A (110) slab of Cs2PtF6 (Fm-3m) (thickness t = 12.7 Å) was studied in PBEsol, where its VBM depth below vacuum equals 6.48 eV.